SnTaS4, two-dimensional structure, +3% biaxial strain in its plane | DFT (PBEsol) | density of states within about 0.2 eV of the Fermi energy: 0.411 states/eV per atom | E_strained − E_unstrained: 16.34 meV/atom | mean in-plane stress (σxx + σyy)/2 (negative in compression): 2.152 N/m
SnCdHgSe2S2 (#5) | DFT (PBEsol) | computed band gap Eg: 0.7 eV
sodium bismuth titanate (#99), +1.5% biaxial strain in the (001) plane | DFT (LDA) (remark: doubtful) | electron effective mass m*: 0.79 mₑ
ordered Sn0.5Ge0.5S (#8) | hybrid DFT (HSE06) (remark: doubtful: the step to a band edge, which was taken from another method's bands, may not hold here) | computed band gap Eg: 0.0 eV
GST124, two-dimensional structure | HSE06@PBE (remark: doubtful: differences from other cells or methods may come from unequal k-meshes, smearings or other settings) | E_vac − E_CBM: 4.5 eV
ordered Zn0.5Hg0.5Se0.5Te0.5 (#25), -1% biaxial strain in the (100) plane | SevenNet-0 (machine-learned potential) | lowest optical phonon frequency at Γ (imaginary shown as negative): 34.15 cm-1
TiCu2Au (#216) | DFT (PBE) | density of states within about 0.2 eV of the Fermi energy: 0.840 states/eV per atom | Fermi-surface average of vF: 3.174 10⁵ m/s
AlGaNP (#8), +0.8% biaxial strain in the (001) plane | DFT (r2SCAN) | cell parameter a: 13.11 Å | lattice parameter b: 3.528 Å | lattice parameter c: 8.219 Å | ρ_calc: 3.863 g/cm³ | mean nearest-neighbour distance: 2.060 Å | min. P–1NN distance: 2.236 Å
CaMg4Y (P-6m2), +1.6% biaxial strain in the (0001) plane | DFT (PBEsol) | density of states within about 0.4 eV of the Fermi energy: 0.843 states/eV per atom | E_strained − E_unstrained: 3.074 meV/atom | average of the two in-plane principal stresses (tension taken as positive): 1.178 GPa
Cu3Ru5 (#229), at 2 GPa | SevenNet-0 (machine-learned potential) | volume: 13 Å^3/atom
GaScO3 (#185) | SevenNet-l3i5 (machine-learned potential) | formation energy: -2.7 eV/atom
ordered Ge1.5Si1.5N4 (#5) | DFT (PBEsol) | electron effective mass m*: 0.37 mₑ
ordered ReS1.5Se0.5 (#156) | rev-vdW-DF2 | formation energy: -0.3 eV/atom
BiSr2AsO6 (#87), -4.5% biaxial strain in the (001) plane | HSE06@PBE | computed band gap Eg: 2.9 eV
barium iron niobate (#38), -1.5% biaxial strain in the (001) plane | CHGNet 0.3.0 (machine-learned potential) | volume: 14 Å^3/atom
HgPbSSe (#25) | AM05 (remark: doubtful: it includes the strain energy of another functional's geometry) | formation energy: -0.3 eV/atom
Nb4CN3 (#6), -1.5% biaxial strain in the (100) plane | DFT (PBE) | cell parameter a: 5.406 Å | lattice parameter b: 3.051 Å | lattice parameter c: 5.957 Å | ρ_calc: 7.423 g/cm³ | mean nearest-neighbour distance: 2.054 Å | min. C–1NN distance: 2.171 Å
Ag4ScLu3 (#229), on the lattice of ScCd3Ag4 | vdW-DF2 | computed band gap Eg: 0.0 eV
ordered SnZr0.5Ti0.5O3 (#38), on the lattice of Pb2ZrTiO6 | RPBE (remark: doubtful: it relaxed to a cell whose proportions differ from the given one's by over 8%) | computed band gap Eg: 1.7 eV
PtSnVSe6 (#156), +1% biaxial strain in the (0001) plane | DFT (r2SCAN) | density of states within about 0.2 eV of the Fermi energy: 0.358 states/eV per atom | spin polarisation of the electronic states near the Fermi level: 74.80 % | largest atomic spin magnetic moment: 1.725 μB
ordered CuAl0.5Ga0.5Se2 (#164) | DFT (PBE) | formation energy: -0.4 eV/atom
WGeSi (#8) | DFT (PBEsol) | density of states within about 0.4 eV of the Fermi energy: 0.200 states/eV per atom
Ga3ScO6 (R3) | GFN1-xTB (tight binding) | bulk modulus B: 127 GPa
RuCr3Hf2 (#194) | DFT (PBE) | largest atomic spin magnetic moment: 0.000 μB